crystal; symmetry; case; functional; result; observed
WCoGe; P63mc; -; DFT (PBEsol); "ρ_calc 13.15 g/cm³; average nearest-neighbor distance 2.429 Å; unit-cell parameter a 4.070 Å; c 5.553 Å; mean bond length between the W site and its 14 nearest neighbours 2.747 Å"; -
trigonal Hf2ZrPbSe8; P3m1, no. 156; -; r²SCAN+D3(BJ); "ρ_calc 6.848 g/cm³; average nearest-neighbor distance 2.707 Å; unit-cell parameter a 3.806 Å; c 24.88 Å; mean bond length between the Pb site and its 6 nearest neighbours 2.777 Å"; -
Sr2N2Cl; C2/c; -; DFT (PBEsol); "ρ_calc 4.125 g/cm³; average nearest-neighbor distance 2.065 Å; unit-cell parameter a 14.51 Å; cell parameter along the b axis 4.021 Å; c 6.748 Å; lattice parameter β (conventional cell) 102.6 °"; -
tetragonal Ba2SrCaCu; P4/mmm, no. 123; -; r2SCAN meta-GGA; "ρ_calc 3.201 g/cm³; average nearest-neighbor distance 3.338 Å; unit-cell parameter a 6.365 Å; c 5.965 Å; mean bond length between the Cu site and its 6 nearest neighbours 3.116 Å"; -
rhombohedral NaSbSe2; R-3m, no. 166; -; DFT (PBEsol); "ρ_calc 4.960 g/cm³; average nearest-neighbor distance 2.906 Å; unit-cell parameter a 4.088 Å; c 21.00 Å; mean bond length between the Sb site and its 6 nearest neighbours 2.871 Å"; NaSbSe2 (β, NaCl type, high-temperature modification, Fm-3m): density = 4.73 g/cm³ (X-ray density)
monoclinic HgBi2F8; C2/m, no. 12; -; HSE06 hybrid DFT; "ρ_calc 7.016 g/cm³; average nearest-neighbor distance 2.180 Å; unit-cell parameter a 10.68 Å; cell parameter along the b axis 7.482 Å; c 4.886 Å; lattice parameter β (conventional cell) 110.9 °"; -
Cs2Na2CdP2; R-3m; -; r2SCAN meta-GGA; "ρ_calc 3.183 g/cm³; average nearest-neighbor distance 2.909 Å; unit-cell parameter a 5.311 Å; c 31.14 Å; mean bond length between the Na site and its 9 nearest neighbours 3.490 Å"; -
CsVI6; C2/m; -; DFT (PBEsol); "ρ_calc 4.828 g/cm³; average nearest-neighbor distance 2.827 Å; unit-cell parameter a 11.67 Å; cell parameter along the b axis 7.125 Å; c 9.671 Å; lattice parameter β (conventional cell) 126.0 °"; -
trigonal Cs3Nb2BiO9; P-3m1, no. 164; -; HSE06 hybrid DFT; "ρ_calc 7.256 g/cm³; average nearest-neighbor distance 2.213 Å; unit-cell parameter a 5.870 Å; c 7.190 Å; mean bond length between the Cs site and its 12 nearest neighbours 2.936 Å"; -
Hg5ZnSe2Te4; P3m1; -; r2SCAN meta-GGA; "ρ_calc 7.436 g/cm³; average nearest-neighbor distance 2.712 Å; unit-cell parameter a 4.503 Å; mean bond length between the Hg site and its 4 nearest neighbours 2.773 Å"; -
rhombohedral SrPbF4; R-3m, no. 166; -; r2SCAN meta-GGA; "ρ_calc 6.124 g/cm³; average nearest-neighbor distance 2.519 Å; unit-cell parameter a 4.145 Å; c 20.28 Å; mean bond length between the Pb site and its 8 nearest neighbours 2.553 Å"; -
tetragonal PbSi4C5; I-4, no. 82; -; r2SCAN meta-GGA; "ρ_calc 5.453 g/cm³; average nearest-neighbor distance 1.922 Å; unit-cell parameter a 7.136 Å; c 4.540 Å; mean bond length between the Pb site and its 4 nearest neighbours 2.227 Å"; -
triclinic Ca2As2O7; P-1, no. 2; -; r2SCAN meta-GGA; "ρ_calc 3.972 g/cm³; average nearest-neighbor distance 1.800 Å; unit-cell parameter a 6.635 Å; cell parameter along the b axis 6.972 Å; c 6.998 Å; average first-shell bond length around the As site 1.753 Å"; -
tetragonal VRu2Si; P4/mmm, no. 123; -; r2SCAN meta-GGA; "ρ_calc 9.106 g/cm³; average nearest-neighbor distance 2.529 Å; unit-cell parameter a 2.922 Å; c 6.006 Å; mean bond length between the V site and its 12 nearest neighbours 2.712 Å"; -
AlBAsSb; R3m; at 2 GPa; r2SCAN meta-GGA; "ρ_calc 5.186 g/cm³; average nearest-neighbor distance 2.224 Å; shortest Sb nearest-neighbour distance 2.335 Å; longest Sb–X distance (X = first-shell neighbor) 3.198 Å; ΔV/V_0 -11.74 %"; -
hexagonal ZrPd2Sn; P63/mmc, no. 194; -; r2SCAN meta-GGA; "ρ_calc 9.457 g/cm³; average nearest-neighbor distance 2.746 Å; unit-cell parameter a 4.480 Å; c 8.543 Å; mean bond length between the Sn site and its 6 nearest neighbours 2.696 Å"; -
Heusler MnCo2Sn; -; uniaxial [110] strain of +3%; r2SCAN meta-GGA; "ρ_calc 9.047 g/cm³; average nearest-neighbor distance 2.563 Å; shortest Co nearest-neighbour distance 2.560 Å; longest Co–X distance (X = first-shell neighbor) 2.622 Å; mean transverse normal strain -0.715 %"; -
TiCuAl2; R3m; -; r2SCAN meta-GGA; "ρ_calc 4.626 g/cm³; average nearest-neighbor distance 2.647 Å; unit-cell parameter a 2.806 Å; c 26.11 Å; mean bond length between the Ti site and its 12 nearest neighbours 2.817 Å"; -
tetragonal Rh2AgCu3; P4/mmm, no. 123; -; r2SCAN meta-GGA; "ρ_calc 10.48 g/cm³; average nearest-neighbor distance 2.615 Å; unit-cell parameter a 2.712 Å; c 10.87 Å; mean bond length between the Cu site and its 14 nearest neighbours 2.799 Å"; -
MgGa2Se2Te2; C2; -; r2SCAN meta-GGA; "ρ_calc 4.701 g/cm³; average nearest-neighbor distance 2.513 Å; unit-cell parameter a 8.369 Å; cell parameter along the b axis 11.22 Å; c 5.942 Å; lattice parameter β (conventional cell) 133.1 °"; -
tetragonal BeAg2SiTe4; I-42m, no. 121; -; r2SCAN meta-GGA; "ρ_calc 5.608 g/cm³; average nearest-neighbor distance 2.578 Å; unit-cell parameter a 5.869 Å; c 13.12 Å; mean bond length between the Si site and its 4 nearest neighbours 2.559 Å"; -
trigonal VSeTe; P3m1, no. 156; -; r²SCAN+rVV10; "ρ_calc 6.100 g/cm³; average nearest-neighbor distance 2.568 Å; unit-cell parameter a 3.551 Å; c 6.421 Å; mean bond length between the V site and its 6 nearest neighbours 2.612 Å"; -
monoclinic Ta3NbN4O4; Cm, no. 8; -; r2SCAN meta-GGA; "ρ_calc 7.772 g/cm³; average nearest-neighbor distance 1.943 Å; unit-cell parameter a 13.05 Å; cell parameter along the b axis 3.858 Å; c 6.733 Å; lattice parameter β (conventional cell) 107.7 °"; -
Ca2BrF3; Pn-3m; -; r2SCAN meta-GGA; "ρ_calc 3.253 g/cm³; average nearest-neighbor distance 2.620 Å; unit-cell parameter a 6.051 Å; average bond length from F to its 4 closest atoms 2.620 Å; average bond length from Br to its 4 closest atoms 2.620 Å"; -